First-principles data

IrY2Ge(001) slab [P21/m, #11]
functional: DFT-r2SCAN
E_surf: 1.16 J/m2

In3AgP2Te2(001) slab [P-4m2, #115]
functional: r2SCAN+rVV10
E_surf: 0.34 J/m2

Ba2PrGaS5 [Ima2], (121) surface
functional: DFT-r2SCAN
E_surf: 0.63 J/m2

SnHf2Sb3(001) slab [P-4m2, #115]
functional: r2SCAN+rVV10
E_surf: 1.09 J/m2

W8Ba7LiO32(101) slab [I-4, #82]
functional: DFT-r2SCAN
E_surf: 0.45 J/m2

ordered Sr0.5Ca3.5Ta6O19(12-32) slab [R3, #146]
functional: DFT-r2SCAN
E_surf: 0.97 J/m2

Sc2OsCd [Fm-3m], (111) surface
functional: DFT-r2SCAN
E_surf: 1.52 J/m2

RbGa7 [R-3m], (0001) surface
functional: DFT-r2SCAN
E_surf: 0.45 J/m2

YCa2SbO6(11-3) slab [P21/c, #14]
functional: DFT-r2SCAN
E_surf: 1.38 J/m2

CaNiSi2O6 [C2/c], (13-1) surface
functional: r2SCAN+U
E_surf: 1.15 J/m2

Bi2Al4O9 [Pbam], (001) surface
functional: DFT-r2SCAN
E_surf: 0.89 J/m2

Sr4In2N [I41/amd], (112) surface
functional: DFT-r2SCAN
E_surf: 0.62 J/m2

SrRu2Ge2 [I4/mmm], (001) surface
functional: DFT-r2SCAN
E_surf: 1.02 J/m2

NiW3B3(131) slab [Cmcm, #63], NSP calculation
functional: DFT-r2SCAN
E_surf: 3.28 J/m2

tetragonal W5Si3(001) slab
functional: r2SCAN+rVV10
E_surf: 2.77 J/m2

β-HgB4O7(110) slab
functional: DFT-r2SCAN
E_surf: 0.85 J/m2

Sc4AsS2 [Cmcm], (001) surface
functional: r2SCAN+rVV10
E_surf: 1.29 J/m2

CdHf2N(10-12) slab [P63/mmc, #194]
functional: DFT-r2SCAN
E_surf: 1.81 J/m2

Cs3IO5 [P4/nmm], (110) surface
functional: DFT-r2SCAN
E_surf: 0.34 J/m2

CuGe2P3(101) slab [Cc, #9]
functional: r2SCAN+rVV10
E_surf: 1.04 J/m2

Sc3SnN2 [P63/mmc], (10-11) surface
functional: DFT-r2SCAN
E_surf: 1.49 J/m2

Mg10SrLi2(010) slab [Fmmm, #69]
functional: DFT-r2SCAN
E_surf: 0.73 J/m2

InCa2PN4(110) slab [Pmn21, #31]
functional: DFT (LDA)
E_surf: 0.89 J/m2

AlCo3Mn2(0001) slab [P-3m1, #164]
functional: DFT-r2SCAN
E_surf: 2.74 J/m2

eulytite (Bi4Si3O12), (211) facet
functional: DFT-r2SCAN
E_surf: 0.97 J/m2

RuBa4O6(13-41) slab [R-3c, #167]
functional: DFT-r2SCAN
remark: may be polar
E_surf: 0.83 J/m2

Mg2BaLi2Si2(01-12) slab [R-3m, #166]
functional: r2SCAN+rVV10
E_surf: 0.81 J/m2

Sc2Zr5O13 [R3], (02-21) surface
functional: DFT-r2SCAN
E_surf: 1.38 J/m2

G-phase Al16Co7Hf6(111) slab
functional: DFT-r2SCAN
E_surf: 2.05 J/m2

La3NS3(100) slab [Pnma, #62]
functional: r2SCAN+D4
E_surf: 0.55 J/m2

Al4Rh2Sc5(210) slab [Pbam, #55]
functional: DFT-r2SCAN
E_surf: 1.64 J/m2

Ga4Ba3O9(01-12) slab [R-3m, #166]
functional: DFT-r2SCAN
remark: perhaps lowered by a distortion
E_surf: 0.58 J/m2